LiGe2N3 [Cmc2_1, #36]; r²SCAN shifted to the HSE06 gap; refractive index at 589 nm for light polarized along a: 2.18; refractive index along the b axis at 589 nm: 2.15; refractive index nc at 589 nm: 2.18
KGa(SO4)2 [C2/m, #12]; r²SCAN shifted to the HSE06 gap; n(589 nm) nearly ⊥ bc: 1.58; refractive index along the b axis at 589 nm: 1.59; principal refractive index at 589 nm (axis inclined 9° to c): 1.61
CuMgMn4O8 [P1, #1]; r²SCAN+U shifted to the HSE06 gap; principal refractive index at 589 nm (9° from b): 2.46; n(589 nm) nearly ⊥ bc: 2.50; principal refractive index at 589 nm (axis inclined 38° to c): 2.59
NaLi2RhH6 [P-3m1]; r²SCAN shifted to the HSE06 gap; real part of the refractive index at 589 nm with the electric field perpendicular to c: 1.83; refractive index nc at 589 nm: 1.76